Calculations on wurtzite Zn0.67Mg0.33O with Se on 4.17% of the anion sites (stress-free, one quasi-random Zn32Mg16O46Se2 cell) with DFT (LDA) (remark: not checked against measurements) yield a stiffened longitudinal acoustic velocity along c of 6.67 km/s.